DFT results

At the r2SCAN level, a (112) slab of strontium selenate (SrSeO4) (I4_1/a) shows a surface energy of 0.59 J/m2.